DFT results

We ran r²SCAN+rVV10 on Ba₃LaYS₆ in R3̄c, No. 167 and found that its square root of the per-axis mean-square displacement (MSD) of Ba at 0 K is 0.040 Å, its square root of the per-axis mean-square displacement (MSD) of La at 0 K is 0.036 Å, its square root of the per-axis mean-square displacement (MSD) of Y at 0 K is 0.038 Å and its square root of the per-axis mean-square displacement (MSD) of S at 0 K is 0.055 Å.